First-principles data

cubic Ta (Im3̄m), constant hydrostatic P = −2 GPa, (112)[1̄1̄1] shear, other σ_ij relaxed, stress and strain referenced to the state under P alone
functional: r2SCAN
remark: past the first instability in r2SCAN
minimum Ta–Ta distance at maximum stress among atoms that are neighbors in the unstrained crystal: 2.77 Å
max. Ta-Ta interatomic distance at max. stress (zero-strain neighbor list): 3.64 Å

otherwise H-covered Si(110), reaction Br* + H* → HBr(g) (recombinative desorption) at two bonded surface atoms (Si-Br and Ge-H), 1.25 nm² cell
functional: r2SCAN+rVV10
d(Br–H) at the TS (bond formed): 1.47 Å
TS bond length of the Ge–H bond that is cleaved: 2.55 Å
TS bond length of the Si–Br bond that is cleaved: 2.72 Å
lower bound on the TS imaginary frequency: 76 cm-1

am-InGaZnO₄, Ga atom (neighbours O at 1.89, 1.91, 1.96, 1.98 and 2.13 Å; nearest metal Ga at 3.14 Å), non-defective cell, melt-quench realization 5
functional: r2SCAN ΔSCF
remark: not checked against measurements; a learned potential made the glass
ΔBE(Ga 2p) relative to the Ga mean in the defect-free film: 0.39 eV

the reaction C2H6* → 2 CH3* on Si-terminated C54-TiSi2(111)
functional: RPBE//rev-vdW-DF2
remark: the reactant is unbound in this method, so this means little
barrier height from the adsorbed reactant to the transition state: 2.67 eV

monoclinic HfO₂ (P2₁/c), Ti at an interstitial site (Tiᵢ), total spin moment of 1 μB in the +3 charge state and 0 μB in the +2 charge state
functional: DD-r2SCAN
remark: the spin is unsure; a lower electronic state was found
(3+/2+) charge transition level above the VBM: 3.72 eV
(3+/2+) charge transition level below the CBM: 2.86 eV

dissociation of adsorbed SiI₃OC(CH₃)(CHC(CH₃)(O)) into adsorbed SiI₂OC(CH₃)(CHC(CH₃)(O)) and an adsorbed I atom on the Si-terminated (111) surface of NiSi₂
functional: harmonic transition-state theory on optB88-vdW//rev-vdW-DF2
remark: the same calculation in rev-vdW-DF2 missed its lab check on barriers; a lower, chelated state may have been missed
200 °C forward rate constant, log10(k/s⁻¹): 8.3
300 °C forward rate constant, log10(k/s⁻¹): 9.2
400 °C forward rate constant, log10(k/s⁻¹): 9.8

reaction Ru(tmm)(CO)* → Ru(tmm)* + CO* on Ru(10-11), tmm: trimethylenemethane
functional: optB88-vdW//rev-vdW-DF2
remark: this method puts whole depositions too far uphill
reaction energy E_rxn, non-interacting separate adsorbates: -0.09 eV

Mo–C₆H₆ bond cleavage in adsorbed Mo(C₆H₆), giving Mo* + C₆H₆*, on Mo(110)
functional: RPBE//rev-vdW-DF2
remark: this method puts whole depositions too far uphill
reaction energy E_rxn, non-interacting separate adsorbates: -0.11 eV

electron-induced cleavage of a free Co(SiH₃)(CO)₄ molecule into neutral Co(CO)₄, the SiH₃⁺ fragment ion and 2 outgoing electrons
functional: B2GP-PLYP-D3(BJ)//ωB97X-D3(BJ)
remark: not checked against measurements; the double hybrid and the other functionals disagree; spin-contaminated
thermochemical reaction threshold ΔE(0 K): 12.44 eV

monoclinic (P21/c) ZrO2 with S on 6.25% of the anion sites, unstrained Zr₃₂O₆₀S₄ supercell
functional: r2SCAN
average clamped static dielectric constant: 22.9
lowest principal static dielectric constant at constant strain: 19.1
intermediate principal static κ at fixed strain: 23.9
largest eigenvalue of the static dielectric tensor at fixed strain: 25.8

BN (F-43m), interstitial P
functional: DD-RSH-CAM
remark: a lower state may be missing; a further charge may be stable; the guest may have taken a host atom's site; this method missed its lab check
highest thermodynamically stable charge state: 3 e

α-cristobalite SiO2(101) with 4.9 single silanols per nm², Cl atom (in C4H9Cl2HfO; bonded to Hf; one of 2 alike) of the adsorbed product of the step O-HfCl3* + tBuOH → O-HfCl2(OtBu)* + HCl (earlier: HfCl4 binds at O-H and loses Cl as HCl), coverage 0.61 per nm²
functional: r2SCAN on r2SCAN+rVV10 geometries
remark: the product may have lower forms
ground-state partial charge on Cl from Bader analysis: -0.63 e
Bader atomic charge q(Cl) in the core-hole final state, hole charge counted: 0.10 e
gain in QTAIM electron population of the adsorbate due to the core hole (exaggerates the charge transfer): 0.14
spread of initial-state Cl 2p3/2 binding-energy shifts over like sites (maximum minus minimum): 0.35 eV